Computed values

With r2SCAN meta-GGA, we obtain for RbBe4P3 (R-3m) a density of 2.741 g/cm³, a mean distance to the nearest neighbour of 2.286 Å, a lattice constant a of 3.673 Å, a lattice constant c of 33.35 Å and a mean distance from the Be site to its first shell of neighbours of 2.216 Å.

Calculations on Nb3Zr2W3 (Immm) with r2SCAN meta-GGA yield a density of 11.60 g/cm³, a mean distance to the nearest neighbour of 2.755 Å, a lattice constant a of 3.284 Å, a lattice constant b of 4.753 Å, a lattice constant c of 18.57 Å and a mean distance from the Zr site to its 14 nearest neighbours of 3.125 Å.